First-principles data

When a hydroxyl's O at interstitial H (charge -1; with two electrons trapped on metals) in amorphous mixed oxide of indium, gallium and zinc in the atomic proportions 1:4:1 is calculated with HSE06 on r²SCAN geometries (remark: such values missed their lab check; a learned potential made the glass; some sites may ionize in a larger cell; some sites aren't minima in HSE06; most sites include a lasting rearrangement of the glass; most sites are probably less stable than at charge +1), the absolute value of C_Q(¹⁷O), averaged over 34 sites is 5.81 MHz, the smallest absolute ¹⁷O NQCC (C_Q) of 34 oxygen sites is 2.18 MHz, the max abs(C_Q) of ¹⁷O over 34 sites is 7.70 MHz, the ¹⁷O C_Q magnitude std. dev. (1σ, 34 sites) is 1.25 MHz, the average absolute quadrupolar coupling constant C_Q of O-17, 7 sites bonded to 2 Ga is 6.59 MHz and the 7-site mean of the magnitude of C_Q = eQV_zz/h for O-17 bound to 1 In and 1 Ga is 6.14 MHz. When the O atom (of those within 4 Å) whose 1s level changes most at an O vacancy holding two H (charge 0) in amorphous In-Zn-O with In:Zn = 1:1 is calculated with r2SCAN (remark: such values missed their lab check; a learned potential made the glass; some sites aren't minima in HSE06; some sites include a lasting rearrangement of the glass), the absolute value of C_Q(¹⁷O), averaged over 7 sites is 2.64 MHz, the smallest absolute ¹⁷O NQCC (C_Q) of 7 oxygen sites is 1.40 MHz, the max abs(C_Q) of ¹⁷O over 7 sites is 5.15 MHz and the ¹⁷O C_Q magnitude std. dev. (1σ, 7 sites) is 1.35 MHz. When a hydroxyl's O at interstitial H (charge -1; with two electrons trapped on metals) in amorphous In-Zn-O with In:Zn = 1:3 is calculated with LAK on r²SCAN geometries (remark: such values missed their lab check; a learned potential made the glass; most sites may ionize in a larger cell; most sites include a lasting rearrangement of the glass; most sites are probably less stable than at charge +1), the average absolute quadrupolar coupling constant C_Q of O-17, 7 sites bonded to 3 Zn is 5.43 MHz. When the O atom (of those within 4 Å) whose 1s level changes most at interstitial H (charge -1) in amorphous mixed oxide of indium, gallium and zinc in the atomic proportions 1:3:2 is calculated with LAK on r²SCAN geometries (remark: such values missed their lab check; a learned potential made the glass; some sites aren't minima in HSE06; some sites include a lasting rearrangement of the glass; most sites probably have a lower form), the absolute value of C_Q(¹⁷O), averaged over 31 sites is 3.68 MHz, the smallest absolute ¹⁷O NQCC (C_Q) of 31 oxygen sites is 1.36 MHz, the max abs(C_Q) of ¹⁷O over 31 sites is 6.11 MHz, the ¹⁷O C_Q magnitude std. dev. (1σ, 31 sites) is 1.27 MHz, the 8-site mean of the magnitude of C_Q = eQV_zz/h for O-17 bound to 2 Ga and 1 Zn is 4.98 MHz and the 3-site mean of the magnitude of C_Q = eQV_zz/h for O-17 bound to 2 Ga and 2 Zn is 2.74 MHz.